First-principles data

When an F atom (in C4F6; bonded to C; F-C 1.36 Å; one of 4 alike) of reacted hexafluorobutadiene (inserted into a surface Si-O bond) on dried amorphous SiO2 surface with strained, exposed Si and a free OH density of 1.4 nm⁻² (0.69 nm⁻² coverage) is calculated with r2SCAN+rVV10 (remark: one small patch, and a learned potential made the glass; the surface is metastable, as it has a lower form; other products may be lower), the height h above the top non-H atom of the adsorbate-free slab is 0.0 Å.
We ran r2SCAN+rVV10 on an O atom (bonded to C, and to Hf of the surface; O-C 1.27 Å, O-surface Hf 2.20 Å) of intact adsorbed CoCp(CO)2 on hydroxyl-covered monoclinic HfO2(-111) with OH densities of 2.3 nm⁻² (terminal) and 2.3 nm⁻² (bridging) (0.76 nm⁻² coverage) (remark: a bond of the surface opens) and found that its height h above the top non-H atom of the adsorbate-free slab is -0.1 Å.